DFT results

Within r²SCAN+rVV10, the 121Sb Mössbauer spectrum of CsZnSbTe$_{3}$ [Cmcm] is found to have a Sb isomer shift δ (vs. InSb) of -6.56 mm/s, a quadrupole coupling eQV_zz at the Sb site of -1.12 mm/s, a V$_{zz}$(Sb) of 2.56 ×10²¹ V/m² and a Sb quadrupolar asymmetry parameter η$_{Q}$ of 0.16.